At the HSE06 hybrid DFT level, an interstitial C atom in monoclinic zirconium oxide (net spin moment: 1 μB for charge -3, 0 μB for charge -4, metastable defect configuration for charge -3) (remark: one charge is never the lowest (negative U); the same atoms are lower as another defect; the host also self-traps holes; from an extrapolated curve; such barriers missed their lab check, and real ones can be far lower) shows a classical activation energy for hole capture at charge -4, from the CC diagram of 2.05 eV.
At the rev-vdW-DF2 level, the band of the rock of NH2 bonded to Hf and N (mixed with the twist of NH2 bonded to Hf and N; one mode per cell) at the reacting site after the step N-HfCl3* + N2H4 → N-HfCl2(NHNH2)* + HCl (earlier: HfCl4 binds at N-H and loses Cl as HCl) on β-Si3N4(0001) surface terminated with 6.0 NH2 and 6.0 NH per nm² (1.5 nm² supercell) (remark: such values missed their lab check in r2SCAN+rVV10; the product may have lower forms; less sure, as it couples to atoms that were held) shows a vibrational frequency in the harmonic approximation of 564 cm⁻¹.
At the binary-encounter-Bethe (BEB) theory on G0W0 levels//ωB97X-D3(BJ) level, gaseous Si(NSi2H6) (name: (disilylamido)silicon) (remark: this method missed its lab check) shows a total electron-impact ionization cross section at the peak of 14.7 Å².
According to HSE06 on r2SCAN geometries, an O atom (bonded to 3 Ga; 2.71 Å from the defect) at an O vacancy holding one H (charge +1; as H on metal; the missing O was bonded to 2 Ga and 1 Zn; nearest metals Ga at 2.1 Å, Zn at 2.4 Å, Ga at 2.5 Å, Ga at 2.6 Å and Zn at 3.2 Å) in amorphous gallium-zinc oxide (2:1 Ga:Zn) (remark: such values missed their lab check; a learned potential made the glass) has a ¹⁷O quadrupolar coupling constant C_Q of 5.53 MHz.
According to RPBE on r2SCAN geometries, Ni on B's site in TaB2 (P6/mmm) (remark: not checked against measurements) has a solution energy of Ni relative to bulk Ni and bulk B of -0.50 eV.
According to ωB97M-V//r2SCAN+rVV10, O2/Ge(111)-(2×2) adatom/rest-atom reconstruction (bare) (undissociated, 0.60 molecules/nm²) (remark: the same calculation in r2SCAN+rVV10 missed its lab check; at best metastable, as a reacted form is lower in r2SCAN+rVV10; a bond of the surface opens) has an electronic adsorption energy ΔE_ads, exothermic negative of -1.07 eV.
According to r2SCAN meta-GGA, the 24 Ga atoms in amorphous indium-gallium oxide (2:1 In:Ga) (defect-free, melt-quenched sample 8) (remark: such values missed their lab check; a learned potential made the glass) has an overall mean magnitude of the ⁷¹Ga NMR quadrupolar coupling C_Q of 15.0 MHz, a ⟨abs(C_Q)⟩ of ⁷¹Ga over the 10 sites with 4 Ga–O bonds each of 14.7 MHz and a ⟨abs(C_Q)⟩ of ⁷¹Ga over the 12 sites with 5 Ga–O bonds each of 13.8 MHz.
According to optB86b-vdW on r2SCAN geometries, migration of the Ge interstitial in hafnium(III) nitride (Fm-3m) (remark: not checked against measurements) has a 3D migration barrier of 3.25 eV and a dissolution energy of Ge at the rate-limiting saddle point (reference: bulk germanium) of 11.81 eV.
According to r2SCAN on r2SCAN+rVV10 geometries, a surface Hf atom (bonded to 5 F and 2 O, and to N of the adsorbate; 1.1 Å below the adsorbate-free surface's top heavy atom) beside intact adsorbed Zr(NMe2)4 on fluorinated monoclinic HfO2(-111), with 18.3 F per nm² (coverage 0.76 per nm²) (remark: the surface is metastable, as it has a lower form; a bond of the surface opens) has a ground-state QTAIM charge of Hf of 2.72 e and a final-state Bader charge of Hf, including the core-hole charge of 2.84 e.
At the r2SCAN on HSE06 geometries level, a Zr-for-Al substitution next to a C-for-Al substitution in α-aluminium oxide (R-3c) (charge -1, spin 1/2, about C1 symmetry, nucleus: O with 1 C at 1.28 Å and 3 Al at 1.90 to 2.23 Å, 1.28 Å from the atom with the most spin) (remark: this charge is never the stable one) shows a net spin within the atom's Voronoi cell of 0.082 electrons.
According to TASK, O on N's site with added H near the interface of Al2O3 on GaN(0001) (distance from interface 1 4.1 Å, within GaN, (0001) Ga-face in contact with Al2O3) (remark: one site in one model; one charge is only metastable; the passivant doesn't stay bonded at the defect; its depth differs with its charge; the same calculation in HSE06 missed its lab check) has a (+2/+1) charge transition level above the VBM of GaN of 3.62 eV.
At the r2SCAN on r2SCAN+rVV10 geometries level, an N atom (in a molecule with no bond to the surface; bonded to 2 H and N) of intact adsorbed N2H4 on α-cristobalite SiO2(101) slab terminated by 2.4 Me3SiO and 2.4 OH groups per nm² of surface (surface concentration Γ = 0.61 nm⁻²) (remark: one of several forms of this termination) shows a ground-state QTAIM charge of N of -0.80 e, a final-state Bader charge of N, including the core-hole charge of -0.88 e and a ΔN_Bader of the adsorbate (core-hole state minus ground state, overestimates charge transfer) of 0.13.
At the LAK on r2SCAN geometries level, an O atom (bonded to 3 Ga; 3.49 Å from the defect) (the lower in coupling of 2 such) at interstitial H (charge -1; as H on metal; nearest metals Ga at 1.7 Å, Ga at 1.9 Å, Ga at 2.8 Å, Ga at 3.2 Å and Ga at 3.3 Å) in Ga2O3 in the amorphous state (remark: such values missed their lab check; a learned potential made the glass; usually not the lowest form at this charge) shows a ¹⁷O quadrupolar coupling constant C_Q of 3.71 MHz.
At the r2SCAN on HSE06 geometries level, a N-for-O substitution next to a C-for-O substitution in hafnium zirconate (Pc) (polar orthorhombic phase, Hf and Zr in alternate (001) planes, charge 0, spin 1/2, on the O site with 2 Hf and 2 Zr at a mean 2.19 Å and the O site with 2 Hf and 2 Zr at a mean 2.19 Å, about C1 symmetry, nucleus: Zr with 6 O at 2.01 to 2.77 Å, 1 N at 2.17 Å and 1 C at 2.20 Å, 2.2 Å from the atom with the most spin) (remark: the isotropic part is numerically unsure by about 3 MHz; the isotropic part lacks core polarization; in a test radical the isotropic part was over 25% off the all-electron value) shows an a_iso(⁹¹Zr) of 9.82 MHz.
At the harmonic transition-state theory on optB88-vdW//rev-vdW-DF2 level, CCHCHCHCC* dissociation into CHCHCHC* + C2* on the silicon-terminated (210) surface of TiSi (b < c < a setting) (remark: the same calculation in rev-vdW-DF2 missed its lab check on barriers; a much lower path may exist) shows a log10 kf(200 °C) in s⁻¹ of -4.0, a log10 kf(300 °C) in s⁻¹ of -1.0, a log10 kf(400 °C) in s⁻¹ of 1.1 and a log10 of the site-normalized backward rate constant in s⁻¹ at unit coverages, 300 °C of -0.4.
According to HSE06 on r2SCAN geometries, an In atom (bonded to 5 O at 2.07 to 2.22 Å) in amorphous indium-zinc oxide (5:1 In:Zn) (defect-free, melt-quenched sample 4) (remark: such values missed their lab check, which had only other elements; a learned potential made the glass; the sign means little, as η is near 1) has a nuclear quadrupole interaction constant C_Q(¹¹⁵In) of 215 MHz.
At the PBEsol ΔSCF on r2SCAN+rVV10 geometries level, a surface Zn atom (bonded to 3 O, and to N of the adsorbate; 1.0 Å below the adsorbate-free surface's top heavy atom) beside the adsorbed product of the step Hf(NMe2)3* → Hf(NMe2)2* + NMe2* (earlier: Hf(NMe2)4 dissociates at its bond to NMe2) on pristine surface of amorphous InGaZnO4 (surface concentration Γ = 0.86 nm⁻²) (remark: its lab check passed, but had no case like this; one small patch, and a learned potential made the glass; the product may have lower forms) shows a Zn 2p3/2 core-level shift with respect to the substrate line of 0.36 eV.
According to r2SCAN+rVV10 on r2SCAN geometries, the recoil ejection of SiO from the surface of 2×1-reconstructed Si0.5Ge0.5(100) with one H on each dimer atom, modified by adding O at 19.6 per nm² (kick along the outward normal to the group SiO as a whole with ligands that it shared with its neighbours, which has 2 Si-O, 1 Si-Ge and 1 O-Si bonds to the surface and whose Si lies 4.75 Å below the highest atom, 1.22 nm² cell at 0 K) (remark: not checked against measurements) has an energy to remove a neutral SiO fragment to infinity without any relaxation of 12.37 eV.
At the LAK with a full core hole on r2SCAN geometries level, an O atom (neighbours In at 2.15 Å (which has 6 O), In at 2.15 Å (5 O), Zn at 2.19 Å (4 O), In at 2.20 Å (5 O)) in amorphous indium-zinc oxide (1:1 In:Zn) (defect-free quenched configuration #6, spectral broadening 1 eV, measured ZnO peak used as the energy calibration standard) (remark: such values missed their lab check; a learned potential made the glass) shows a X-ray absorption onset E_onset at the O K edge (0.25 Mb criterion) of 530.94 eV, an E_centroid (O K-edge XAS, 528–548 eV) of 538.08 eV, an energy position of peak 1 of 2 in the O K-edge X-ray absorption near-edge structure of 533.0 eV and an energy of the 2nd of 2 maxima in the oxygen K-edge X-ray absorption spectrum of 538.3 eV.
At the ωB97M-V/SMD//B3LYP-D4 with 12 explicit outer waters plus a DLPNO-CCSD(T) correction found without them level, the acid–base equilibrium [Co(C3H4N2)(H2O)5]³⁺ ⇌ H⁺ + [Co(C3H4N2)(OH)(H2O)4]²⁺ in aqueous medium (ligand, in any protonation state: imidazole) (remark: the same calculation in ωB97M-V/SMD missed its lab check; the method's mean absolute error on like measurements is 1.9 log units; a species may have a lower form) shows an ionisation constant pKa at 25 °C of 2.5.
At the PBE0-D3(BJ)/SMD//B3LYP-D4 with no outer waters level, the aqueous conversion of [Zr(C9H6NO)(OH)3(H2O)] (distorted octahedral, singlet, ligand bound by 1 phenolic O and 1 ring N) to [Zr(C9H6NO)(OH)3(H2O)2] (octahedral, singlet, ligand bound by 1 phenolic O) (balanced by liquid water; ligand, in any protonation state: 8-hydroxyquinolinate) (remark: not checked against measurements) shows a ΔG° at 25 °C of 30.3 kJ mol⁻¹.
At the r2SCAN meta-GGA level, the (31-41) TB in hcp-Hf (remark: this method missed its lab check) shows a grain boundary formation energy of 0.813 J/m2 and an area-normalised excess volume of 0.13 angstrom.
According to r2SCAN+rVV10, the etch step (*C)3Si• + COF2(g) → (*C)3SiF + COF(g) (the dangling bond taking F from COF2) on H-terminated 4H-SiC(0001) (one H per surface Si atom) (0.98 nm² supercell) (remark: on the hexagonally stacked one of this polytype's two terraces) has a top of the slab's occupied states relative to vacuum at the end of the step, with any evolved gas removed of -6.31 eV, a lowest unoccupied orbital energy ε_LUMO of the slab relative to E_vac (post-step, any volatile product removed) of -3.49 eV and a shift in the out-of-plane dipole per cell relative to the pre-step surface (positive toward vacuum, after reaction and loss of any volatile product) of -0.10 e Å.
At the HSE06 on r2SCAN geometries level, an O atom (bonded to 3 Ga; 3.00 Å from the defect) at interstitial H (charge +1; as a hydroxyl; nearest metals Ga at 2.5 Å, Ga at 2.5 Å, Ga at 2.8 Å, Ga at 2.8 Å and In at 3.0 Å) in amorphous multicomponent oxide with In, Ga and Zn cations in a mole ratio of 1:4:1 (remark: such values missed their lab check; a learned potential made the glass) shows a ¹⁷O quadrupolar coupling constant C_Q of -4.98 MHz.